ωB97M-V/SMD//B3LYP-D4 predicts that the reaction intermediate for Ge–Sn bond cleavage by F⁻ in GeH2(OH)-SnH3 (GeSn cluster model) in aqueous solution (3 further explicit waters, etchant at 1 mol/L, direct path with no adduct; at this point: with the bond broken and a new group on the center) has an intrinsic atomic orbital charge on the leaving Sn of -0.20 e.